Calculated properties

harmonic transition-state theory on rev-vdW-DF2 gives the bond scission of adsorbed CH2C(C)CH2 that gives CH2CC* and CH2* on the Al-terminated (100) surface of RuAl (remark: this method missed its lab check on barriers) a log10 of the forward rate constant in s⁻¹ (200 °C) of -9.4, a log10 of the forward rate constant in s⁻¹ (300 °C) of -5.3, a log10 of the forward rate constant in s⁻¹ (400 °C) of -2.5 and a log10 of the backward rate constant in s⁻¹ (300 °C, per site at unit coverages) of 3.4.
harmonic transition-state theory on r2SCAN+rVV10//rev-vdW-DF2 gives the reaction CH3CH* → CH3C* + H* on Si-terminated CoSi2(111) (remark: the same calculation in rev-vdW-DF2 missed its lab check on barriers) a log10 of the forward rate constant in s⁻¹ (200 °C) of 0.4, a log10 of the forward rate constant in s⁻¹ (300 °C) of 2.7, a log10 of the forward rate constant in s⁻¹ (400 °C) of 4.4 and a log10 of the backward rate constant in s⁻¹ (300 °C, per site at unit coverages) of 6.4.
harmonic transition-state theory on r2SCAN+rVV10//rev-vdW-DF2 gives the reaction Al(acac)(CH3)2* → Al(CH3)2* + acac* on Ru(0001) (acac: acetylacetonate) (remark: the same calculation in rev-vdW-DF2 missed its lab check on barriers; a pose with a barely broken bond is lower; only an estimate, as no saddle converged; further bonds break past the saddle) a log10 of the forward rate constant in s⁻¹ (200 °C) of 1.9, a log10 of the forward rate constant in s⁻¹ (300 °C) of 4.2 and a log10 of the forward rate constant in s⁻¹ (400 °C) of 5.7.
harmonic transition-state theory on r2SCAN+rVV10//rev-vdW-DF2 gives SiClCH3(ads) → CH3(ads) + SiCl(ads) on mixed-terminated (Co/Si) CoSi(100) (remark: the same calculation in rev-vdW-DF2 missed its lab check on barriers; the slab's lower magnetic state isn't used) a log10 of the forward rate constant in s⁻¹ (200 °C) of 1.9, a log10 of the forward rate constant in s⁻¹ (300 °C) of 3.8, a log10 of the forward rate constant in s⁻¹ (400 °C) of 5.2 and a log10 of the backward rate constant in s⁻¹ (300 °C, per site at unit coverages) of 6.9.
harmonic transition-state theory on RPBE//rev-vdW-DF2 predicts that the dissociation of adsorbed CH3CH2C into adsorbed CH3CHC and H on Ni/Si-terminated NiSi(010) (b < a < c setting) has a log10 of the forward rate constant in s⁻¹ (200 °C) of 6.0, a log10 of the forward rate constant in s⁻¹ (300 °C) of 7.1, a log10 of the forward rate constant in s⁻¹ (400 °C) of 7.9 and a log10 of the backward rate constant in s⁻¹ (300 °C, per site at unit coverages) of 6.2.
harmonic transition-state theory on optB88-vdW//rev-vdW-DF2 predicts that the reaction HI* + O* → OH* + I* on Al-terminated γ-TiAl(110) (remark: the same calculation in rev-vdW-DF2 missed its lab check on barriers) has a log10 of the forward rate constant in s⁻¹ (200 °C, per site at unit coverages) of 10.7, a log10 of the forward rate constant in s⁻¹ (300 °C, per site at unit coverages) of 10.9 and a log10 of the forward rate constant in s⁻¹ (400 °C, per site at unit coverages) of 11.1.
harmonic transition-state theory on r2SCAN+rVV10//rev-vdW-DF2 gives the decomposition of surface-bound RhCl3 to surface-bound RhCl2 and chlorine adatom on Rh(111) (remark: the same calculation in rev-vdW-DF2 missed its lab check on barriers; it probably has a faster way to split; the saddle is mainly another motion than the bond's breaking; the slab's lower magnetic state isn't used) a log10 of the forward rate constant in s⁻¹ (200 °C) of 8.5, a log10 of the forward rate constant in s⁻¹ (300 °C) of 9.1, a log10 of the forward rate constant in s⁻¹ (400 °C) of 9.4, a log10 of the backward rate constant in s⁻¹ (300 °C, per site at unit coverages) of 6.1 and a log10 of the reaction probability per collision from the gas (300 °C) of 0.0.
harmonic transition-state theory on r2SCAN+rVV10//rev-vdW-DF2 gives the reaction Al(N(CH3)2)Cl* → AlCl* + N(CH3)2* on Al-terminated θ-CuAl2(001) (remark: the same calculation in rev-vdW-DF2 missed its lab check on barriers; the surface itself rearranges) a log10 of the forward rate constant in s⁻¹ (200 °C) of 0.7, a log10 of the forward rate constant in s⁻¹ (300 °C) of 3.0 and a log10 of the forward rate constant in s⁻¹ (400 °C) of 4.6.
harmonic transition-state theory on RPBE//rev-vdW-DF2 gives Ta(CH3O)2(NH)* decomposition to Ta(CH3O)2* and NH* over the N-terminated (10-11) facet of epsilon-TaN a log10 of the forward rate constant in s⁻¹ (200 °C) of 3.6, a log10 of the forward rate constant in s⁻¹ (300 °C) of 5.3, a log10 of the forward rate constant in s⁻¹ (400 °C) of 6.5 and a log10 of the backward rate constant in s⁻¹ (300 °C, per site at unit coverages) of 7.2.
harmonic transition-state theory on r2SCAN+rVV10//rev-vdW-DF2 gives the reaction MoH2Cp2* → MoHCp2* + H* on Mo(110) precovered with 11.4 NH per nm² (1.75 nm² surface supercell) (remark: the same calculation in rev-vdW-DF2 missed its lab check on clean surfaces' barriers; it may split as it lands; may be too fast, as any rise to the separated fragments isn't counted) a log10 of the forward rate constant in s⁻¹ (200 °C) of -5.3, a log10 of the forward rate constant in s⁻¹ (300 °C) of -2.2 and a log10 of the forward rate constant in s⁻¹ (400 °C) of 0.1.
harmonic transition-state theory on rev-vdW-DF2 predicts that the reaction Al(N(CH3)2)(EtCp)* → Al(EtCp)* + N(CH3)2* on Al/Co-terminated CoAl(110) (remark: this method missed its lab check on barriers) has a log10 of the forward rate constant in s⁻¹ (200 °C) of 3.2, a log10 of the forward rate constant in s⁻¹ (300 °C) of 5.0, a log10 of the forward rate constant in s⁻¹ (400 °C) of 6.2 and a log10 of the backward rate constant in s⁻¹ (300 °C, per site at unit coverages) of 6.2.
harmonic transition-state theory on optB88-vdW//rev-vdW-DF2 predicts that Ti(CH3)(a) → Ti(CH2)(a) + H(a) on the Si-terminated (111) face of TiSi2, Strukturbericht C54 (remark: the same calculation in rev-vdW-DF2 missed its lab check on barriers; the barrier may be too low, as DFT didn't follow the whole path) has a log10 of the forward rate constant in s⁻¹ (200 °C) of -1.3, a log10 of the forward rate constant in s⁻¹ (300 °C) of 0.9, a log10 of the forward rate constant in s⁻¹ (400 °C) of 2.4 and a log10 of the backward rate constant in s⁻¹ (300 °C, per site at unit coverages) of 4.4.
harmonic transition-state theory on RPBE//rev-vdW-DF2 gives the reaction H2* + Cl* → HCl* + H* on Si-terminated MnP-type RhSi(011) (axes b < a < c) a log10 of the forward rate constant in s⁻¹ (200 °C, per site at unit coverages) of -1.7, a log10 of the forward rate constant in s⁻¹ (300 °C, per site at unit coverages) of 0.3, a log10 of the forward rate constant in s⁻¹ (400 °C, per site at unit coverages) of 1.6 and a log10 of the backward rate constant in s⁻¹ (300 °C, per site at unit coverages) of 9.9.
harmonic transition-state theory on r2SCAN+rVV10//rev-vdW-DF2 gives the reaction CH3NH* → CH2NH* + H* on Ir(111) (remark: the same calculation in rev-vdW-DF2 missed its lab check on barriers) a log10 of the forward rate constant in s⁻¹ (200 °C) of 8.5, a log10 of the forward rate constant in s⁻¹ (300 °C) of 9.3, a log10 of the forward rate constant in s⁻¹ (400 °C) of 9.8 and a log10 of the backward rate constant in s⁻¹ (300 °C, per site at unit coverages) of 5.3.
harmonic transition-state theory on r2SCAN+rVV10//rev-vdW-DF2 gives *SiH2Br → *SiH2 + *Br on t-WSi2(112) (tetragonal phase, Si-terminated) (remark: the same calculation in rev-vdW-DF2 missed its lab check on barriers) a log10 of the forward rate constant in s⁻¹ (200 °C) of 7.5, a log10 of the forward rate constant in s⁻¹ (300 °C) of 8.3, a log10 of the forward rate constant in s⁻¹ (400 °C) of 8.9 and a log10 of the backward rate constant in s⁻¹ (300 °C, per site at unit coverages) of 2.6.
harmonic transition-state theory on optB88-vdW//rev-vdW-DF2 predicts that the reaction AlH3(N(CH3)3)* → AlH2(N(CH3)3)* + H* on Cu(111) (remark: the same calculation in rev-vdW-DF2 missed its lab check on barriers; it probably has a faster way to split) has a log10 of the forward rate constant in s⁻¹ (200 °C) of 12.3, a log10 of the forward rate constant in s⁻¹ (300 °C) of 12.5, a log10 of the forward rate constant in s⁻¹ (400 °C) of 12.6, a log10 of the backward rate constant in s⁻¹ (300 °C, per site at unit coverages) of 11.6 and a log10 of the reaction probability per collision from the gas (300 °C) of 0.0.
harmonic transition-state theory on r2SCAN+rVV10//rev-vdW-DF2 predicts that the reaction SiHI2* → SiI2* + H* on Si-terminated TaSi2(10-12) (remark: the same calculation in rev-vdW-DF2 missed its lab check on barriers) has a log10 of the forward rate constant in s⁻¹ (200 °C) of 11.2, a log10 of the forward rate constant in s⁻¹ (300 °C) of 11.5, a log10 of the forward rate constant in s⁻¹ (400 °C) of 11.7 and a log10 of the backward rate constant in s⁻¹ (300 °C, per site at unit coverages) of 9.4.
harmonic transition-state theory on r2SCAN+rVV10//rev-vdW-DF2 predicts that the reaction SiF2N(CH3)2* → N(CH3)2* + SiF2* on Si-terminated tetragonal MoSi2(112) (remark: the same calculation in rev-vdW-DF2 missed its lab check on barriers) has a log10 of the forward rate constant in s⁻¹ (200 °C) of 4.5, a log10 of the forward rate constant in s⁻¹ (300 °C) of 6.0, a log10 of the forward rate constant in s⁻¹ (400 °C) of 7.0 and a log10 of the backward rate constant in s⁻¹ (300 °C, per site at unit coverages) of 9.0.
harmonic transition-state theory on r2SCAN+rVV10//rev-vdW-DF2 predicts that the reaction AlCl2* → AlCl* + Cl* on Al/Ir-terminated IrAl(110) (remark: the same calculation in rev-vdW-DF2 missed its lab check on barriers) has a log10 of the forward rate constant in s⁻¹ (200 °C) of 10.2, a log10 of the forward rate constant in s⁻¹ (300 °C) of 10.6, a log10 of the forward rate constant in s⁻¹ (400 °C) of 10.9 and a log10 of the backward rate constant in s⁻¹ (300 °C, per site at unit coverages) of 10.8.
harmonic transition-state theory on RPBE//rev-vdW-DF2 predicts that the elementary step Al(CH3)F* → Al(CH3)* + F* at the Al/Rh-terminated (110) surface of RhAl has a log10 of the forward rate constant in s⁻¹ (200 °C) of 5.9, a log10 of the forward rate constant in s⁻¹ (300 °C) of 7.2, a log10 of the forward rate constant in s⁻¹ (400 °C) of 8.1 and a log10 of the backward rate constant in s⁻¹ (300 °C, per site at unit coverages) of 11.2.
harmonic transition-state theory on r2SCAN+rVV10//rev-vdW-DF2 gives the reaction CCCC* → 2 C2* on Ni-terminated δ-Ni2Si(100) (axes b < a < c) (remark: the same calculation in rev-vdW-DF2 missed its lab check on barriers) a log10 of the forward rate constant in s⁻¹ (200 °C) of 3.2, a log10 of the forward rate constant in s⁻¹ (300 °C) of 4.8, a log10 of the forward rate constant in s⁻¹ (400 °C) of 5.8 and a log10 of the backward rate constant in s⁻¹ (300 °C, per site at unit coverages) of 2.1.
harmonic transition-state theory on rev-vdW-DF2 predicts that CH3CHCHCH* -> CH3CCHCH* + H* on PtSi(011) with Si termination, in the b < a < c setting (remark: this method missed its lab check on barriers; the barrier may be too low, as DFT didn't follow the whole path) has a log10 of the forward rate constant in s⁻¹ (200 °C) of 0.1, a log10 of the forward rate constant in s⁻¹ (300 °C) of 2.3, a log10 of the forward rate constant in s⁻¹ (400 °C) of 3.9 and a log10 of the backward rate constant in s⁻¹ (300 °C, per site at unit coverages) of 2.6.
harmonic transition-state theory on rev-vdW-DF2 gives the reaction CHC* → C2* + H* on Ni(111) (remark: this method missed its lab check on barriers) a log10 of the forward rate constant in s⁻¹ (200 °C) of 1.0, a log10 of the forward rate constant in s⁻¹ (300 °C) of 3.1, a log10 of the forward rate constant in s⁻¹ (400 °C) of 4.7 and a log10 of the backward rate constant in s⁻¹ (300 °C, per site at unit coverages) of 6.9.
harmonic transition-state theory on optB88-vdW//rev-vdW-DF2 predicts that the reaction cyclo[CH(SiH3)CHCHCHCH]* → (Cp)* + SiH3* on Si-terminated IrSi(011) (axes b < a < c) (remark: the same calculation in rev-vdW-DF2 missed its lab check on barriers; a much lower path may exist; it probably has a faster way to split) has a log10 of the forward rate constant in s⁻¹ (200 °C) of -10.8, a log10 of the forward rate constant in s⁻¹ (300 °C) of -6.8, a log10 of the forward rate constant in s⁻¹ (400 °C) of -4.0, a log10 of the backward rate constant in s⁻¹ (300 °C, per site at unit coverages) of -13.4 and a log10 of the reaction probability per collision from the gas (300 °C) of -12.2.